First-principles data

[DFT-r2SCAN] LaPtAl2 in P21/m, on the lattice of LaPtSn2: density of electronic states g(E) within roughly 0.2 eV on either side of the Fermi level = 0.763 states/eV per atom
[DFT-HSE06] GeSi6C in R3m: density of electronic states g(E) within roughly 0.2 eV on either side of the Fermi level = 0.020 states/eV per atom
[DFT-PBEsol] Ta4Nb3W in P4/mmm, uniaxially strained by -1.6% along [100]: density of electronic states g(E) within roughly 0.2 eV on either side of the Fermi level = 1.228 states/eV per atom, strain energy per atom = 2.741 meV per atom, axial stress under uniaxial loading (tensile positive) = -2.762 GPa
[DFT-r2SCAN] Ba2ZnAl in Imm2, biaxially strained by -1.5% in the (100) plane (remark: doubtful: the k-mesh, or the interpolation on it, may be too coarse): density of electronic states g(E) within roughly 0.2 eV on either side of the Fermi level = 0.757 states/eV per atom, mean carrier speed at the Fermi energy = 3.791 10⁵ m/s, strain energy per atom = 3.066 meV per atom